tetragonal InCdBaLiSe4 in I-4 by DFT-r2SCAN => ΔE_f -1.29 eV atom⁻¹
hexagonal Nd2La3Ge3 in P63/mcm, (10-12) surface by DFT-r2SCAN => surface formation energy 0.88 J/m²
NaSiSe2 in P-1 by DFT-HSE06 => computed energy band gap 2.54 eV
ScAlTiO5 in Pnma, (101) surface by DFT-r2SCAN => surface formation energy 1.17 J/m²